Task: estimate the DFT (PBEsol) result for Ba$_{4}$Pt$_{2}$AuZn (space group P$\bar{6}$m2).
Answer: heat of formation -0.55 eV/atom

Q: What does DFT (r2SCAN) give for Co$_{2}$HfGe$_{2}$ (space group I4/mmm)?
A: The heat of formation is -0.36 eV/atom.

Q: What does BEEF-vdW give for ordered In$_{0.5}$Ga$_{0.5}$VO$_{4}$ (space group P$\bar{1}$) (2/2 SL)?
A: The volume per atom is 11.3 Å³/atom.

Task: estimate the PET-OMat-S (machine-learned potential) result for ordered TaMo$_{0.5}$W$_{0.5}$N (space group P4mm) (1/1 SL).
Answer: Θ$_{D}$ (elastic) 468.4 K

Task: estimate the vdW-DF-C09 result for chalcopyrite CdSiAs$_{2}$ (remark: doubtful: it includes the strain energy of another functional's geometry).
Answer: heat of formation -0.07 eV/atom
Experimentally, it has a formation enthalpy of -74.5 kJ/mol, or -0.193 eV/atom.

Q: What does DFT (r2SCAN) give for Sc$_{2}$Ti$_{2}$GaGe (space group P4mm) (1/1 SL)?
A: The volume per atom is 18.9 Å³/atom.

Q: What does DFT (r2SCAN) give for NbAgIrCu (space group Pmmm)?
A: The calculated band-gap energy is 0.00 eV.

Q: What does DFT (PBEsol) give for ZrNbAl (space group P4/nmm)?
A: The N(E) within ~0.4 eV of E$_{F}$ is 0.856 states/eV per atom.